Calculations on RbAg7S4 in P4/n with r2SCAN meta-GGA (remark: without LO-TO splitting) yield an ω_max(Γ) of 299 1/cm. Calculations on Rb2ThF6 in P-62m with r²SCAN+rVV10 (remark: without LO-TO splitting) yield an ω_max(Γ) of 447 1/cm. Calculations on RbCl5 in I4/mmm with r²SCAN+rVV10 (remark: without LO-TO splitting) yield an ω_max(Γ) of 479 1/cm. With r2SCAN meta-GGA, we obtain for SrCaTi2O6 in Pmc21 (remark: without LO-TO splitting) an ω_max(Γ) of 828 1/cm. Calculations on SnAc2Tl2Te5 in Cm with r²SCAN+rVV10 (remark: without LO-TO splitting) yield an ω_max(Γ) of 124 1/cm. Calculations on PbP2O7 in P212121 with r2SCAN meta-GGA (remark: without LO-TO splitting) yield an ω_max(Γ) of 1237 1/cm. With r2SCAN meta-GGA, we obtain for DyGaO3 in P63cm (remark: without LO-TO splitting) an ω_max(Γ) of 725 1/cm. With HSE06 hybrid DFT, we obtain for CsClF2 in R-3m (remark: without LO-TO splitting) an ω_max(Γ) of 474 1/cm. Calculations on RhLiRb2Br6 in P-3m1 with r²SCAN+rVV10 (remark: without LO-TO splitting) yield an ω_max(Γ) of 308 1/cm. With r²SCAN+rVV10, we obtain for Pb3TeSe2 in P-3m1 (remark: without LO-TO splitting) an ω_max(Γ) of 146 1/cm. Calculations on MgSrLi2Sb2 in P3m1 with r2SCAN meta-GGA (remark: without LO-TO splitting) yield an ω_max(Γ) of 370 1/cm. Calculations on Pb2SrSe3 in P-3m1 with r²SCAN+rVV10 (remark: without LO-TO splitting) yield an ω_max(Γ) of 169 1/cm.